DFT results

1. surface decomposition of Ru(C2H5)* to Ru* + C2H5* over Ru(0001): harmonic transition-state theory on RPBE//rev-vdW-DF2 decadic logarithm of the forward rate coefficient in s⁻¹ at 200 °C 2.7, decadic logarithm of the forward rate coefficient in s⁻¹ at 300 °C 4.3, decadic logarithm of the forward rate coefficient in s⁻¹ at 400 °C 5.5, log10 of the reverse rate constant in s⁻¹ at 300 °C, per site at unit coverages 8.5
2. oxygen vacancy in an O-excess (1.1 nm⁻²) stack of amorphous SiO2 between Ru(0001) electrodes, site in the amorphous SiO2 film with 2 Si bonds, 10.3 Å from the electrode's outermost plane at interface 2, 10.5×10¹³ cm⁻²: LAK (remark: one site in one model; not checked against measurements) formation energy at the metal gate Fermi level, chemical potential from O2 molecules 5.67 eV, O scavenging energy, site to electrode interstitial (negative if favorable) 6.53 eV, reaction energy for moving this site's oxygen atom to the nearer interface (negative = exothermic) 2.80 eV